According to r2SCAN+U, NaMnF₅ (Immm) has a formation energy of -2.7 eV per atom.